DFT results

| Formula | Symmetry | Theory | Result |
|---|---|---|---|
| tetragonal Ca5 Mg1 Sr2 | I4/mmm | r2SCAN | resistivity–mean free path product along the worst axis 36.5 ×10⁻¹⁶ Ω m² |
| La2GeSi2 | Cmcm | r2SCAN | intraband plasma frequency 3.33 eV; vF,rms 4.66 ×10⁵ m/s; bulk resistivity × electron mean free path 22.7 ×10⁻¹⁶ Ω m²; ħω_p,min 2.11 eV; largest principal value of ωp 3.88 eV; ρ × λ (best axis) 17.6 ×10⁻¹⁶ Ω m² |
| monoclinic Cr1 Mg2 O6 W1 | P21/c | r²SCAN+U | 44 component of the elastic stiffness tensor in Voigt notation 80.4 GPa; 55 component of the elastic stiffness tensor in Voigt notation 86.9 GPa; 66 component of the elastic stiffness tensor in Voigt notation 107 GPa; 15 component of the elastic stiffness tensor in Voigt notation -4.8 GPa; 25 component of the elastic stiffness tensor in Voigt notation -3.3 GPa; 35 component of the elastic stiffness tensor in Voigt notation 0.8 GPa |
| rhombohedral Pd3 Sn1 Sr2 | R-3m | r2SCAN | theoretical Eg (with SOC) 0.00 eV |
| monoclinic In1 Li1 Se1 Te1 | Cc | HSE06 | theoretical minimum direct energy gap 2.26 eV; theoretical Eg (with SOC) 2.10 eV; theoretical smallest direct gap including spin–orbit coupling (SOC) 2.10 eV |
| rhombohedral At1 Ca2 Sb1 | R-3m | r²SCAN+rVV10 | electron effective mass in the ab plane 0.41 m₀; electron effective mass along the c axis 0.47 m₀ |
| monoclinic As2 Bi1 La6 S3 | C2/m | r²SCAN+rVV10 | density of states at the Fermi energy 0.39 per eV per atom |
| monoclinic Cu2 Pd8 Sb1 | C2/m | r2SCAN | formation energy from the elements -0.2 eV atom⁻¹ |
| Ni6Ge5 | C2/m | r2SCAN | average Bader volume per Ni atom 11.3 Å^3; average Bader volume per Ge atom 14.3 Å^3 |
| MgFe2F6 | Pnnm | r²SCAN+U | largest sphere-integrated spin magnetic moment 3.46 Bohr magnetons; mean spin splitting ⟨ΔEs⟩ of the filled bands (topmost 1 eV) 0.010 eV; mean spin splitting ⟨ΔEs⟩ of the empty bands (lowest 1 eV) 0.007 eV; ΔE (lowest non-altermagnetic order minus lowest altermagnetic order) 0.1 meV per magnetic atom |
| KCu4Se3 | P4/mmm | r2SCAN | resistivity–mean free path product along the worst axis 111 ×10⁻¹⁶ Ω m² |
| Sc4AsSe2 | Cmcm | r2SCAN | optical dielectric constant (real part, 633 nm) 0.41; ε2 at 633 nm 11 |
| monoclinic C15H11F3N2O2Pd | Cc | r²SCAN+rVV10 shifted to the HSE06 gap | static index of refraction (electronic only) 1.81; electronic contribution to the dielectric constant 3.29; RI at 589 nm 1.88; long-wavelength refractive-index anisotropy 0.111; refractive-index anisotropy at 589 nm 0.107; Abbe coefficient 15 |
| orthorhombic Ag2 Cl2 F2 Pd1 | Cmce | HSE06 | theoretical minimum direct energy gap 2.49 eV; theoretical Eg (with SOC) 2.44 eV |
| Sr6Sb2AsS | P21/c | HSE06 | theoretical electronic band gap 0.0 eV |
| tetragonal Cl2 F2 K1 Sc1 | P4/mmm | r2SCAN | electron effective mass in the ab plane 1.7 m₀; electron effective mass along the c axis 20 m₀ |
| tetragonal Cd5 Po1 S4 | I-4m2 | r²SCAN+rVV10 | electron effective mass in the ab plane 0.084 m₀; electron effective mass along the c axis 0.12 m₀ |
| K2C2 | I41/acd | r2SCAN | formation energy from the elements 0.1 eV atom⁻¹ |
| orthorhombic K1 S3 Tl1 | Cmc21 | r²SCAN+rVV10 | S–S nearest-neighbor distance 2.09 Å; shortest K–S bond length 3.11 Å; shortest Tl–S bond length 3.13 Å |
| cubic Al2 O1 Sc6 | Fm-3m | r2SCAN | net spin moment 0.0 Bohr magnetons per atom |
| monoclinic Mn3 O8 Zn3 | C2/m | r²SCAN+U | net spin moment 0.8 Bohr magnetons per atom |
| cubic Ba3 Ni1 Sr1 | Pm-3m | r2SCAN | mean atoms-in-molecules (AIM) charge on Ba 0.76 e; mean atoms-in-molecules (AIM) charge on Sr -0.71 e; mean atoms-in-molecules (AIM) charge on Ni -1.56 e |
| monoclinic Cs3 Rb1 Te6 Th2 | C2/m | r²SCAN+rVV10 | mean energy of the filled thorium 5f states measured from the valence band edge -0.95 eV; Te 5s orbital occupancy per atom 1.7; mean energy of the filled tellurium 5s states measured from the valence band edge -9.91 eV; Te 5p orbital occupancy per atom 4.8; mean energy of the filled tellurium 5p states measured from the valence band edge -1.37 eV |
| HoHSe | P-6m2 | r2SCAN | 11 component of the elastic stiffness tensor in Voigt notation 188 GPa; 12 component of the elastic stiffness tensor in Voigt notation 52.3 GPa; 13 component of the elastic stiffness tensor in Voigt notation 37.0 GPa; 33 component of the elastic stiffness tensor in Voigt notation 198 GPa; 44 component of the elastic stiffness tensor in Voigt notation 69.7 GPa |